When Ca2Pt7GaSi3 (space group I-4m2) is calculated with SCAN+rVV10, the electronic density of states near the Fermi level (within about 0.4 eV) is 0.262 states/eV per atom.